DFT results

Task: estimate the r2SCAN result for HfNi$_{6}$Sb in No. 123.
Answer: calculated band gap 0.0 eV